Calculated properties

Crystal	Space group	Theory	Formation energy [eV/atom]
BiAl₂Se₄	P4/nnc, no. 126	r2SCAN+rVV10	-0.85
Zr3Te2	I4/mmm	r2SCAN+rVV10	-0.85
CeNb₂N₄	Cmcm, no. 63	r2SCAN	-1.42
BaBi2F8	C2/m	r2SCAN+rVV10	-3.12